DFT (r2SCAN) run on a-InGaZnO4 (cooling rate 3 K/ps), O atom (neighbours Zn at 1.91 Å (which has 4 O), In at 2.07 Å (5 O), In at 2.07 Å (6 O); 2.41 Å from the defect) at interstitial H (charge 0; as H on metal; nearest metals Zn at 1.7 Å, Zn at 1.7 Å, Ga at 2.8 Å, In at 3.1 Å and In at 3.2 Å) (remark: a learned potential made the glass; the structure isn't a minimum in HSE06; this form is never the stable one in HSE06) finished: spin-up minus spin-down s-electron count in the atomic PAW sphere = 0.004 electrons, p-projected spin density integrated over the atomic PAW sphere = 0.148 electrons